Computed values

chlorine-passivated (2×1) reconstruction of the silicon (001) surface, outside the reaction site, reaction Si4H10(g) → Si2H5* + Si2H5* (dissociative adsorption) at the two atoms of one dimer (bare Si and bare Si), 2.36 nm² cell by transition-state theory on HSE06-D3(BJ)//r2SCAN+rVV10 with a ωB97M-V cluster correction (remark: r2SCAN+rVV10 missed its lab check on barriers; a lower path may exist) -> log10 of the rate constant of crossing the barrier in s⁻¹ (from the adsorbed state, 800 °C) 8.5, log10 of the rate constant of crossing the barrier in s⁻¹ (from the adsorbed state, 1000 °C) 9.1